Calculations on BeCd<sub>3</sub>Se<sub>4</sub> (I-42m) with HSE06 yield a mean electron effective mass of 0.14 electron masses. Calculations on AuH<sub>2</sub>K (Immm) with AM05 yield a mean electron effective mass of 0.35 electron masses. With PBEsol+D3(BJ), we obtain for Cs<sub>3</sub>RbSe<sub>2</sub> (P-4m2) a mean electron effective mass of 0.32 electron masses. With rev-vdW-DF2, we obtain for Al5As2Sb3 (Imm2) a mean electron effective mass of 0.35 electron masses. With SG4, we obtain for CaLaZnTaO6 (Cm) (remark: doubtful) a mean electron effective mass of 1.20 electron masses. With r²SCAN, we obtain for GeLi<sub>2</sub>MgSSe<sub>3</sub> (P1) (remark: doubtful) a mean electron effective mass of 0.73 electron masses. Calculations on Ba2CaSbBr2Cl (P4/mmm) with rev-vdW-DF2 yield a mean electron effective mass of 0.25 electron masses. Calculations on CdMg<sub>4</sub>O<sub>6</sub>Zn (P2/m) with PBEsol+D3(BJ) yield a mean electron effective mass of 0.29 electron masses. With mTASK, we obtain for BiCdIS<sub>2</sub> (C2/m) a mean electron effective mass of 0.43 electron masses. Calculations on O<sub>8</sub>Sr<sub>6</sub>Zr (Fm-3m) with r²SCAN yield a mean electron effective mass of 0.53 electron masses. With r²SCAN, we obtain for K2InBiBr6 (R3) a mean electron effective mass of 0.56 electron masses. Calculations on AlGaTe3 (Cmc21) with r²SCAN+rVV10 (remark: doubtful) yield a mean electron effective mass of 0.27 electron masses. Calculations on CdSe<sub>3</sub>TeZn<sub>3</sub> (Cm) with PBEsol yield a mean electron effective mass of 0.07 electron masses. Calculations on Ga2TeS (R3m) with LDA yield a mean electron effective mass of 0.22 electron masses. With r²SCAN+rVV10, we obtain for CaClCsS (R3m) (remark: doubtful) a mean electron effective mass of 0.61 electron masses. Calculations on silver zinc phosphate (I-4) with r²SCAN yield a mean electron effective mass of 0.44 electron masses.